First-principles data

| Compound | Symmetry | Case | Functional | Remark | Result |
|---|---|---|---|---|---|
| aluminum vacancy on the Al/Zr-terminated (100) surface of Cu3Au-type Al3Zr | - | unreconstructed surface, lowest-energy termination | DFT-r2SCAN | not checked against measurements; may include the magnetism of the slab's underside; uses lower magnetic states in which it wasn't relaxed | harmonic TST rate prefactor ν_0 31 THz; saddle-point unstable-mode frequency (absolute value) 3.5 THz |
| wurtzite zinc(II) oxide | P63mc | tin–vacancy complex (Sn_Zn–V_Zn), charge +2, spin 1, about Cs symmetry, nucleus: Zn with 4 O at 1.94 to 2.02 Å, 2.02 Å from the atom with the most spin, mean of 2 alike | r2SCAN on HSE06 geometries | - | ⁶⁷Zn quadrupolar coupling constant C_Q 12.5 MHz; N↑ − N↓ in the atom's Voronoi cell 0.015 electrons |